Computed values

Calculations on the reaction O-H* + Hf(NMe2)4 → O-Hf(NMe2)3* + HNMe2 (Hf(NMe2)4 = tetrakis(dimethylamido)hafnium) at a full inhibitor layer of 2,2,6,6-tetramethyl-3,5-heptanedione (enol) (bound by Hthd + OH* → C11H19O2* + H2O; 1.4 per nm²), less one molecule per cell, on non-crystalline SiO2 with 4.1 surface OH groups per square nanometer (1.45 nm² cell) with r²SCAN+rVV10 (remark: not checked against measurements; from a constrained structure, not a true saddle; one patch of a glass that a learned potential made; the slab has a lower form) yield an ETS − E(separated reactants) of -1.04 eV and a reaction barrier from the adsorbed state of 0.15 eV.